Simulation summary

adsorbed SiH2 on amorphous SiO2 at an OH coverage of 4.1 groups per nm², molecular adsorbate, areal density 0.69 nm⁻² / r2SCAN+rVV10 (remark: one small patch, and a learned potential made the glass; the surface is metastable, as it has a lower form; at best metastable, as a reacted form is lower in r2SCAN+rVV10) / minimum Si-O distance between adsorbate Si and surface O: 1.99 Å / largest Δr(Si–H) upon adsorption: -0.014 Å